First-principles data

## Mo2Co3Si4 (Imm2), (010) surface, 11.6 Å film
DFT-r2SCAN results
WF: 4.63 eV

## BaMgAuGa₂(010) slab (#44), 11.4 Å slab
DFT-HSE06 results
WF: 3.37 eV

## Au₄InSnSb₂(100) slab (#139), 5.6 Å slab
DFT-HSE06 results
WF: 4.42 eV

## Ni₃Sn(10-10) slab (#194), 4.5 Å slab
DFT-HSE06 results
WF: 4.52 eV

## Zr₄IrPt(101) slab (#124), 8.4 Å slab
DFT-PBEsol results
WF: 3.76 eV

## Sr2Ag3In6 (P-62m), (10-10) surface, 21.9 Å film
DFT-r2SCAN results
WF: 3.42 eV

## CaTi₂Ga₄(100) slab (#139), 6.8 Å slab
DFT (LDA) results
WF: 4.61 eV

## Cu₂AsSe₂S(010) slab (#36), 7.3 Å slab
r2SCAN+rVV10 results
WF: 5.60 eV

## La₂AuCu, (110)-cut slab, ca. 8 Å thick, in the ordered crystal's own setting, outermost Au sites occupied by Hg
DFT-HSE06 results
remark: doubtful: this k-mesh is coarse for a metal
WF: 3.07 eV

## TaAgS₂(10-10) slab (#194), 5.7 Å slab
DFT-r2SCAN results
WF: 4.40 eV

## Pt₈Te(001) slab (#139), 5.9 Å slab
DFT-HSE06 results
WF: 5.47 eV

## FeTi₂Si₂(010) slab (#12), 5.6 Å slab
DFT-PBEsol results
WF: 4.41 eV